Computed values

We ran r²SCAN+D3(BJ) on a neutral Au-site vacancy (V_Au) in NaAuSe2 (P2_1/c) (32-site supercell) and found that its calculated maximum bandgap in the neighbourhood of the Fermi energy is 0.573 eV and its calculated energy separation between the highest filled and lowest empty states is 0.043 eV. We ran r²SCAN+rVV10 on Cs2VF6 (Fm-3m) (remark: doubtful: the run may have ended in a false, metastable or unconverged electronic or spin state) and found that its largest single-site spin moment (m_max) is 0.869 μ_B. When Hf7ZrSi8 (Cm) is calculated with PET-MAD-S 1.6 (machine-learned potential), the B_0 is 139 GPa. When a neutral Ba-site vacancy (V_Ba) (next to 13 Ba and 1 Mg) in Ba8Mg (I4/mmm) (27-site supercell) is calculated with GGA-PBEsol, the near-Fermi-level density of states (DOS, window half-width ≈ 0.4 eV) is 1.520 states/eV per atom. When a 2D slab of VSe2 (vanadium(IV) selenide) (P6_3/mmc) (1 ML) is calculated with r²SCAN+D3(BJ), the cleaving energy is 0.46 J/m^2. When ordered ZnS0.4Te0.6 (I-4m2) is calculated with HSE12s, the calculated band gap is 2.17 eV. We ran BEEF-vdW on Ge incorporated on the P sublattice (Ge_P) (4-fold site) in Ca2AgZn2P3 (P6_3/mmc) (1 out of 18) and found that its calculated energy separation between the highest filled and lowest empty states is 0.000 eV. We ran r²SCAN on Mg incorporated on the Ti sublattice (Mg_Ti) in Ag2Ti2HfS6 (P-31m) (25% Mg-doped) and found that its near-Fermi-level density of states (DOS, window half-width ≈ 0.4 eV) is 0.450 states/eV per atom. We ran HSE on O substituting for N (next to 3 Cr and 3 Ti) in CrTi2ZrN4 (R3m) (1 in 16) (remark: doubtful: it includes the strain energy of another functional's geometry) and found that its substitution energy is -1.45 eV. When the (110) surface of HfNiGe (F-43m) (8.2 Å film) is calculated with vdW-DF3-opt2 (remark: doubtful: it includes the strain energy of another functional's geometry), the surface energy per unit area is 2.42 J/m^2. We ran DFT-LDA on GeSH2 (Cm) and found that its calculated maximum bandgap in the neighbourhood of the Fermi energy is 2.157 eV and its calculated energy separation between the highest filled and lowest empty states is 2.157 eV. We ran HSE on a neutral F interstitial in BeCdSe2 (P-4m2) (32-atom cell, from the pure elements) (remark: doubtful: it includes the strain energy of another functional's geometry) and found that its E_f is -1.57 eV.